surface-bound CO2 on aluminum-terminated Al3Ti(110) by detailed balance with unit sticking on r2SCAN+rVV10//rev-vdW-DF2 (remark: the same calculation in rev-vdW-DF2 missed its lab check on binding energies) => log10 of the desorption rate constant in s⁻¹ at 200 °C 7.4, log10 of the desorption rate constant in s⁻¹ at 300 °C 8.9, log10 of the desorption rate constant in s⁻¹ at 400 °C 10.0
a-Y2Si2O7, reaction Y-O + H2O → Y-OH + H-O of one molecule with one Y-O bond, at one 2.32 Å bond picked for a low transition state, with the attacked Y bonded to 8 O, and the leaving O to 1 Si and 2 Y at angles of 100° and 163° to the bond, with the molecule beside it, before it reacts by r2SCAN+rVV10 (remark: a learned potential made the glass; other bonds change too) => separation between the Y under attack and the departing O 2.31 Å, interatomic distance from the attacked Y center to the O of the reacting molecule 2.43 Å, d(O_molecule–H_transferred) 0.98 Å, internuclear distance r from the migrating H to the leaving-group O 4.34 Å
(Zn, Hf)-codoped w-AlN with Zn on 16.7% and Hf on 16.7% of cation sites, zero pressure, one Al32Zn8Hf8N48 SQS by r2SCAN+rVV10 => cell volume divided by the number of cation sites 22.60 Å³, c/a 1.573, ⟨u⟩ 0.3868
hydroxylated rutile SnO2(110), with 4.7 terminal OH and 4.7 bridging OH per nm², after replacing 0.8 OH per nm² by F, reaction OH(surface) + HF(g) → F(surface) + H2O(g), surface unit cell of 1.29 nm² by r2SCAN+rVV10 (remark: not checked against measurements; sensitive to the slab's thickness) => mean differential reaction energy over the range from zero to this coverage -0.23 eV
Ru2Al3 (I4/mmm), randomly placed Ru atoms on Al sites, 3.0 per 100 lattice sites, or 5% of the Al sites, atoms at rest, averaged over directions by r2SCAN + Kubo-Greenwood on PBEsol geometries (remark: not checked against measurements; over 15% unsure, as the sampled cells differ; run without spin, though such a defect may be magnetic) => ρ0 120 micro-ohm cm, concentration-normalised residual resistivity of the defects 40 μΩ cm per % of sites
a-Ni3Si, quenched from the melt by LDA on PBEsol geometries (remark: one sample is partly crystalline; a learned potential made the glass) => electronic DOS N(εF) per atom 0.71 states/(eV atom), energy above the Pm-3m crystal 0.148 eV/atom
AlCl/θ-CuAl2(001) (Al-terminated) by rev-vdW-DF2 => d_min(Al–Cu), adsorbate Al to surface Cu 2.62 Å, shortest bond from adsorbate Al to surface Al 2.69 Å, d_min(Cl–Al), adsorbate Cl to surface Al 2.38 Å, intramolecular Al–Cl bond length of the adsorbed species 2.41 Å
the first intermediate in the aqueous cleavage of the Si-Ge bond of Si(GeH3)2(OH)-GeH3 (a cluster model of SiGe) by HF, 3 further explicit waters, etchant at 1 mol/L, associative path; at this point: adduct by B3LYP-D4/C-PCM => length of the Si–Ge bond to the leaving group 2.518 Å, new Si–F bond length 1.839 Å, angle between the newly bound group and the leaving group at the reaction center 174 degrees
a shorted capacitor of polar (Pca21) Hf0.5Zr0.5O2 (111) between Pt(111) electrodes, 6 cation planes thick, ordered alloy, fcc Pt strained to fit the film, abrupt single-domain model, polarization counted from cubic fluorite, at the interface that the polarization points toward by r2SCAN+rVV10 (remark: not checked against measurements; an electrode reconstructed) => 2D density of Zr(film)···Pt(electrode) close contacts 13.3 per nm², min. contact length (film Zr to electrode Pt) 2.89 Å, avg. contact length, film Zr to electrode Pt 3.25 Å
amorphous 3:1:1 indium-gallium-zinc oxide, In atom (bonded to 6 O; to 5 O without the defect; 2.77 Å from the defect) at interstitial H (charge -1; as a hydroxyl; nearest metals In at 2.7 Å, In at 2.8 Å, In at 2.9 Å, Ga at 2.9 Å and Zn at 3.1 Å) by HSE06 on r2SCAN geometries (remark: such values missed their lab check, which had only other elements; a learned potential made the glass; it may ionize in a larger cell; metals trap two of the electrons, and in HSE06 such forms are almost never as stable as charge +1; includes a lasting rearrangement of the glass) => ¹¹⁵In quadrupole coupling C_Q (eQV_zz/h) -183 MHz
pseudomorphic Pt on Au(110) by r2SCAN+rVV10 (remark: this method missed its lab check on wetting; two layers have merged into one denser, buckled layer) => film growth energy per atom for monolayer 2, referenced to the relaxed bulk metal -0.02 eV, film growth energy per atom for monolayer 3, referenced to the relaxed bulk metal 0.17 eV
MeCp adsorbed on Sc/Si-terminated ScSi(010) (axes c < a < b) by optB88-vdW//rev-vdW-DF2 (remark: the same calculation in rev-vdW-DF2 missed its lab check) => formation energy relative to CH4(g) and H2(g) 4.16 eV
amorphous InGaZnO4 quenched at 270 K/ps, O atom (bonded to 2 In and 1 Zn; 3.05 Å from the defect) at an O vacancy holding two H (charge +2; as one H on metal and a hydroxyl; the missing O was bonded to 3 Zn; nearest metals Zn at 1.8 Å, Zn at 2.2 Å, Zn at 2.5 Å, Zn at 3.2 Å and In at 3.7 Å) by r2SCAN (remark: such values missed their lab check; a learned potential made the glass) => C_Q(¹⁷O) 3.95 MHz, electric-field-gradient (EFG) asymmetry η 0.62
carborundum (F-43m), (111)[-1-12] shear loading, all other σij = 0 by PBEsol (remark: not checked against measurements) => engineering shear strain γm corresponding to the stress maximum 29.8 %
amorphous In-Ga-Zn oxide (In:Ga:Zn = 4:2:3), O atom (bonded to 2 Ga and 1 Zn at 1.84 to 2.03 Å), defect-free, quenched sample 5 by r2SCAN (remark: such values missed their lab check; a learned potential made the glass) => C_Q(¹⁷O) 3.47 MHz, electric-field-gradient (EFG) asymmetry η 0.44
bare TiO2 rutile (110) surface, adsorbed product of the step SiMe3(NMe2) → SiMe3* + NMe2*, at a coverage of 0.87/nm² by r2SCAN on r2SCAN+rVV10 geometries (remark: the product may have lower forms) => adsorbate-induced vacuum level shift relative to the adsorbate-free surface -1.05 eV
bare Ru(0001) versus amorphous SiO2 with 4.1 OH per nm², initial uptake of (2,4-dimethylpentadienyl)(ethylcyclopentadienyl)ruthenium after the inhibitor trimethoxy(propyl)silane (100 Pa; a full layer wherever it stays), precursor at 10 Pa by transition-state theory on optB88-vdW//r2SCAN+rVV10 (no better than guessing on published processes) (remark: r2SCAN+rVV10 missed its lab check on sticking probabilities; first steps on ideal surfaces, not a film's selectivity; one patch of a glass that a learned potential made; the limits are for a further step that takes 1 s or no time; the slab has a lower form; this approach missed its lab check on selectivity; uptake on Ru(0001) may be too high; uptake on SiO2 is rough) => lower bound on log10(r_uptake on Ru(0001) / r_uptake on SiO2) at 150 °C -16.3, upper estimate of log10 of the uptake rate on Ru(0001) relative to SiO2 at 150 °C -12.1
(111) face of silicon with one fluorine atom bonded to each outermost atom, recoil ejection of SiF from the surface, whole SiF group kicked along the outward surface normal, 3 Si–Si bonds to the surface, group's Si atom 1.61 Å below the topmost atom, 1.15 nm² cell, 0 K by HSE06 on r2SCAN geometries (remark: the same calculation in r2SCAN missed its lab check on differences between elements' cohesive energies) => energy required to fully detach neutral SiF without re-optimisation of either fragment 6.21 eV
CuAl (C2/m), interstitial Cu, cell with β = 125° by PBEsol (remark: the same calculation in r2SCAN missed its lab check on diffusion in compounds) => migration energy along the b axis 1.34 eV, total diffusion barrier along the b axis including defect formation, at stoichiometry and 300 °C 1.88 eV
a single Cu adatom on Ru(0001) with Si in a quarter of its top layer by transition-state theory on PBEsol (remark: not checked against measurements; the added element's arrangement is assumed) => adatom hop rate per path along the easy diffusion direction at 25 °C 9.8e+08 s⁻¹, adatom hop rate per path along the easy diffusion direction at 100 °C 4.6e+09 s⁻¹, adatom hop rate per path along the easy diffusion direction at 250 °C 2.6e+10 s⁻¹, adatom hop rate per path along the easy diffusion direction at 400 °C 7e+10 s⁻¹
LuNiB4 (Pbam), r2SCAN structure, axes c < a < b by r2SCAN+SOC + Boltzmann transport with a constant mean free path (remark: the same calculation in r2SCAN missed its lab check; the mean Hall coefficient's sign depends on the scattering that is assumed; so anisotropic that a polycrystal's value can lie far from the mean) => low-field ordinary Hall constant at 295 K for a field applied along the a direction (positive if hole-like) -3.20 ×10⁻¹⁰ m³/C, weak-field ordinary Hall coefficient at 295 K with the magnetic field along the b axis -3.23 ×10⁻¹⁰ m³/C, normal Hall coefficient at 295 K in a weak magnetic field parallel to c (negative for n-type conduction) 4.16 ×10⁻¹⁰ m³/C, ordinary Hall effect (OHE) coefficient averaged over orientations at 295 K (weak field, negative for electrons) -0.755 ×10⁻¹⁰ m³/C
amorphous indium-gallium oxide (1:2 In:Ga), In atom (bonded to 5 O; to 6 O without the defect; 3.66 Å from the defect) at an O vacancy (charge 0; the missing O was bonded to 4 In; nearest metals In at 1.9 Å, In at 2.1 Å, In at 2.2 Å, Ga at 3.3 Å and In at 3.6 Å) by HSE06 on r2SCAN geometries (remark: such values missed their lab check, which had only other elements; a learned potential made the glass) => ¹¹⁵In quadrupole coupling C_Q (eQV_zz/h) -404 MHz
C (Fd-3m), recoiling C atom, bonded to 4 C, 184-atom cell at 0 K, kicked along [-1 -0.48 0.9], 16° from pointing at a bonded neighbour, on a line that passes 0.4 Å from the C atom 1.5 Å ahead, one trajectory after a recoil of 56.3 eV by r2SCAN molecular dynamics => displacement of the primary knock-on atom from its lattice site at 2.25 fs 0.64 Å, displacement of the primary knock-on atom from its lattice site at 3.45 fs 0.89 Å, displacement of the primary knock-on atom from its lattice site at 4.99 fs 1.07 Å, displacement of the primary knock-on atom from its lattice site at 7.17 fs 1.28 Å, displacement of the primary knock-on atom from its lattice site at 10.65 fs 1.55 Å, displacement of the primary knock-on atom from its lattice site at 16.53 fs 1.82 Å
pristine platinum (111) surface, one impact of a neutral 14.3 eV Xe atom, incidence angle 45° from the surface normal, impact parameters 1.30 and 0.93 Å to two top-layer Pt atoms, slab at 0 K by r2SCAN molecular dynamics (remark: not checked against measurements; one trajectory, not a mean) => kinetic energy of the scattered Xe 7.50 eV, percentage of initial kinetic energy retained by the reflected xenon 52.4 %, polar emission angle of reflected xenon, measured from the target normal 52 degrees, total scattering angle of reflected Xe with respect to the incident beam direction 85 degrees